Measurements on Al6C3N2 (R-3m) find a = 3.248, c = 40.03 Å (15R). r²SCAN gives Al$_{6}$C$_{3}$N$_{2}$ (space group R$\bar{3}$m) a unit-cell parameter a of 3.256 Å and a lattice constant c of 40.25 Å. r2SCAN+SOC predicts that neutral interstitial Xe (Xe$_\text{i}$) in Hf-Ir-Ga compound Hf$_{5}$IrGa$_{2}$ (space group Fmmm) (32-atom cell) has a density of states N(E) averaged over approximately E$_{F}$ ± 0.4 eV of 0.794 states/eV per atom. HSEsol predicts that GdRu4Sn6 (space group I-42m) has a density of states N(E) averaged over approximately E$_{F}$ ± 0.4 eV of 0.428 states/eV per atom, a spin polarisation near the Fermi level of -2.07 % and a largest atomic spin magnetic moment of 7.130 Bohr magnetons. r²SCAN predicts that a neutral missing Ga atom (v$_\text{Ga}$) (site 1 of 2) in Ga$_{3}$B$_{2}$As$_{5}$ (space group Imm2) (70-atom cell) has a calculated max. energy gap near E$_{F}$ of 0.596 eV and a calculated HOMO-LUMO energy gap ΔE$_{HL}$ of 0.000 eV. PET-MAD-S 1.6+D3(BJ) (machine-learned potential) predicts that an isolated sheet of ordered Sn$_{0.75}$Ge$_{0.25}$S$_{0.25}$Se$_{1.75}$ (space group Cm) (1 layer) has a cleaving energy of 0.31 J m⁻². PBEsol gives a Co atom occupying a Rh lattice site (Co$_\text{Rh}$) in Sr-Rh-Ga compound Sr$_{2}$Rh$_{2}$Ga$_{3}$ (space group C2/m) (1 in 8) (remark: doubtful: the cells may differ in a second way, such as a distortion that only some of them made, so their differences needn't come from the stated change) a density of states N(E) averaged over approximately E$_{F}$ ± 0.4 eV of 0.466 states/eV per atom. r2SCAN+SOC gives a neutral Ir vacancy in CaIr4Si2 (space group P42/mnm) (28-atom cell) a density of states N(E) averaged over approximately E$_{F}$ ± 0.4 eV of 0.573 states/eV per atom. WC predicts that the Ru-Co-Al compound Ru$_{3}$Co$_{2}$Al$_{5}$ (space group P2/m) has a density of states N(E) averaged over approximately E$_{F}$ ± 0.4 eV of 0.702 states/eV per atom. r²SCAN gives a neutral missing B atom (v$_\text{B}$) in Hf$_{3}$B$_{2}$Bi (space group P6$_{3}$/mmc) (36-atom cell) a mean radial shift ⟨Δr⟩ of the defect's first neighbours (negative if inward) of 0.071 Å and a maximum change in position of a host atom of 0.079 Å. EAM (force field) predicts that the Fe-Pd-Ni compound FePdNi$_{3}$ (space group P$\bar{1}$) has a G$_{H}$ of 50.11 GPa, a modulus of elasticity (Hill average) of 135.0 GPa, a Poisson's ratio from the Hill-averaged bulk and shear moduli of 0.347, a polycrystalline longitudinal elastic wave velocity v$_{l}$ of 4.771 km s⁻¹, a S-wave velocity of the polycrystalline material of 2.309 km s⁻¹ and a Debye temperature derived from elastic moduli of 337.9 K. HISS predicts that a (001)-oriented surface of Sc-Mn-Ga compound Sc$_{6}$MnGa$_{5}$ (space group Immm) (20.8 Å film) (remark: doubtful: it includes the strain energy of another functional's geometry) has a specific surface energy of 1.32 J m⁻². HSE12+SOC predicts that PtSi2 (space group Pnnm) has a calculated E$_{g}$ of 0.00 eV.